formula & symmetry & case & theory & result \\
\hline
HfCdF6 & Fm-3m, no. 225 & 16 GPa & rSCAN & calculated min. direct gap 7.428 eV \\
Mg3BN3 & P4/mmm, no. 123 & 5 GPa & DFT (r2SCAN) & calculated min. direct gap 0.814 eV \\
Al6AsP3Sb2 & P1 & - & HSE12s & calculated min. direct gap 1.334 eV \\
RhLaSi & P4/nmm, no. 129 & - & BEEF-vdW & cell volume per atom 21 Å³/atom \\